Calculated properties

With r2SCAN on r2SCAN+rVV10 geometries, we obtain for the reaction Si-O + H2O → Si-OH + H-O of one molecule with one Si-O bond in regular-density glassy SiO2 (structure created by bond switching) (average of 3 typical bonds) (remark: barely checked against measurements; the glass is a bond-switching model; probably about 0.2 eV too low, to judge by coupled cluster on molecules; at some sites the attacked bond doesn't fully break; at some sites a higher saddle may lie on the way) a relative TS energy ΔETS (w.r.t. the gas-phase reactant and guest-free glass) of 1.75 eV and a barrier height from the molecule's lowest-energy configuration adjacent to the bond of 2.01 eV.
Calculations on the reaction [C5H7O2]* + Mo(PhEt)2 → [C5H7O2]Mo(PhEt)* + PhEt (Mo(PhEt)2 = bis(ethylbenzene)molybdenum) at a full inhibitor layer of acetylacetone (enol) (bound by Hacac + NH2* → C5H7O2* + NH3; 3.4 per nm²) on a-Si3N4 with 4.3 NH2/nm² and 4.3 NH/nm² (1.16 nm² of surface per supercell) with HSE06-D3(BJ)//r2SCAN+rVV10 (remark: not checked against measurements; from a constrained structure, not a true saddle; its edge-sharing tetrahedra may be unusually reactive; one patch of a glass that a learned potential made; the products lie above the transition state; the slab has a lower form) yield a transition-state energy relative to the separated reactants of 1.24 eV.